Task: estimate the r2SCAN+rVV10 result for Tl2PuSnS4 in P2/m.
Answer: field gradient Vzz (Sn) -1.22 ×10²¹ V/m² and field gradient's asymmetry (Sn) 0.69

Task: estimate the DFT-r2SCAN result for Ca4MgPt in F-43m.
Answer: mean Bader charge (Ca) 1.15 e, mean Bader charge (Mg) -1.66 e and mean Bader charge (Pt) -2.95 e

Q: What does DFT-HSE06 give for CoGa2F9 in C2/m?
A: The calculated band gap is 4.1 eV.

Task: estimate the r2SCAN with spin–orbit coupling result for K2SrCdBiSb in Pmc21.
Answer: valence spin splitting 63 meV, valence spin splitting coefficient α 2.9 eV Å, conduction spin splitting 56 meV and conduction spin splitting coefficient α 3.1 eV Å

Q: What does DFT-r2SCAN give for KYB12 in Fm-3m?
A: The interband ε2 (3 eV) is 8.1 and the interband ε2 (5 eV) is 7.6.

Task: estimate the r2SCAN+rVV10 result for Pb(XeF2)3(AsF6)2 in C2/m.
Answer: field gradient Vzz (Pb) 4.06 ×10²¹ V/m² and field gradient's asymmetry (Pb) 0.01

Q: What does DFT-r2SCAN give for Ba4Pd3Ag in Pmm2?
A: The interband ε2 (0.5 eV) is 18, the interband ε2 (0.75 eV) is 14, the interband ε2 (1 eV) is 18, the interband ε2 (1.25 eV) is 18, the interband ε2 (1.5 eV) is 15 and the interband ε2 (2 eV) is 12.

Task: estimate the DFT-r2SCAN result for ZnCrN2 in Pna21.
Answer: shear modulus 70.8 GPa, Young's modulus 188 GPa, Poisson ratio 0.33, density 5.37 g/cm³, hydrostatic bulk modulus 181 GPa and universal anisotropy index 0.07